DFT results

tetragonal (P42/nmc) HfO2 with Sr on 3.12% of the cation sites and compensating vacancies on 1.56% of the O sites, clamped to the polar phase's (111) plane at -3% biaxial strain, in its own lowest orientation, one quasi-random Hf31SrO63 cell / r²SCAN+rVV10 (remark: this method missed its lab check; the tetragonal cell is distorted, and is tetragonal only on average) / energy relative to the polar o-phase (Pca2_1) film: 3.0 meV per formula unit
gaseous TaCl5(PMe3)⁻, doublet, anion of: pentachloro(trimethylphosphine)tantalum / ωB97X-D3(BJ) / ZPE correction: 3.311 eV